C$_{19}$H$_{13}$N$_{3}$ [P$\bar{1}$]
functional: r²SCAN+rVV10
mean Bader basin volume (C): 11.8 Å³
mean Bader basin volume (H): 6.4 Å³
mean Bader basin volume (N): 12.7 Å³